Simulation summary

- Ta₂C (space group P3̄m1, trigonal), vacancy-mediated migration of tin, on Ta's site, paired with a vacancy of Ta: r²SCAN (remark: this method missed its lab check) Q at fixed vacancy concentration 3.07 eV